Q: What does DFT-PBEsol give for BaSnO$_{3}$ with the perovskite structure (I4/mcm film in (001) orientation, strained -2% along both in-plane directions) (remark: not checked against measurements)?
A: The strain energy E$_{strain}$ relative to the zero-stress cell is 47.3 meV per formula unit and the in-plane stress (σ$_{xx}$ + σ$_{yy}$)/2 (tensile positive) is -5.8 GPa.